| Formula | Space group | Functional | Result |
|---|---|---|---|
| Ba4Ga3Ge | Pmm2 | r2SCAN meta-GGA | formation energy -0.5 eV per atom |
| Zr$_3$Ag$_4$ | I4/mmm | r2SCAN meta-GGA | resistivity times mean free path along worst axis 44.5 ×10⁻¹⁶ Ω m² |
| Ca$_2$Sb$_2$O$_5$ | Pnma | r2SCAN meta-GGA | volume 16 Å³ per atom |
| CsAg$_3$Se$_2$ | C2/m | r2SCAN+rVV10 | hole mass (along b) 0.25 m_e; hole mass (at 5° from the normal to the bc plane) 3.1 m_e; hole mass (at 5° from c) 5.8 m_e |
| Li$_2$ZnSnO$_4$ | Pc | r2SCAN meta-GGA | electrons per atom (filled shells, O 2p) 5.2; band centre from the valence band top (filled shells, O 2p) -1.86 eV |
| NaAgAs$_2$O$_6$ | C2/c | HSE06 hybrid DFT | computed band gap 3.0 eV |
| ZrCo$_5$P$_2$ | Immm | r2SCAN meta-GGA | plasma frequency 2.40 eV; rms Fermi velocity 2.28 ×10⁵ m/s; resistivity times mean free path 21.0 ×10⁻¹⁶ Ω m²; lowest plasma frequency 1.51 eV; highest plasma frequency 3.04 eV; resistivity times mean free path along best axis 12.8 ×10⁻¹⁶ Ω m² |
| K3Dy2BiTe6 | C2/m | r2SCAN+rVV10 | electron mass (at 9° from the normal to the ab plane) 0.69 m_e; electron mass (at 9° from a) 1.1 m_e; electron mass (along b) 1.3 m_e |